formula; space group; system; theory; remark; specific surface energy [J/m^2]
BeTlCl3; C2/m; (110) slab, 13.6 Å thin film; DFT (PBEsol); -; 0.10
ZnTiO3; P-1; (100) slab, 9.9 Å thin film; HSE06 hybrid DFT; -; 0.46
KTlCdSnTe4; I222; (001) slab, 12.7 Å thin film; HSEsol; doubtful: it includes the strain energy of another functional's geometry; 0.18
NiAu2; C2/m; (001) slab, 13.4 Å thin film; HISS; doubtful: it includes the strain energy of another functional's geometry; 0.92
ZrPo; P63/mmc; (10-10) surface, 13.0 Å film; PET-MAD-S 1.6 (machine-learned potential); -; 0.31
FeW3; Fm-3m; (110) slab, 8.7 Å thin film; rVV10; doubtful: it includes the strain energy of another functional's geometry; 3.11
CoCu2Al3; P3m1; (11-20) slab, 4.1 Å thin film; HSE06 hybrid DFT; doubtful: it includes the strain energy of another functional's geometry; 1.32
BaAu5; P6/mmm; (10-10) slab, 16.0 Å thin film; optPBE-vdW; doubtful: it includes the strain energy of another functional's geometry; 0.90
ScIrCoGa; F-43m; (110) slab, 12.9 Å thin film; BLYP; doubtful: it includes the strain energy of another functional's geometry; 1.05
MoNi2Zn; P4/mmm; (110) slab, 7.4 Å thin film; HSE06 hybrid DFT; doubtful: it includes the strain energy of another functional's geometry; 2.24
Mg4La2IrRh; Amm2; (010) slab, 8.3 Å thin film; r2SCAN meta-GGA; -; 0.98
SrNiH6; R-3m; (11-20) slab, 9.3 Å thin film; DFT (PBEsol); -; 0.63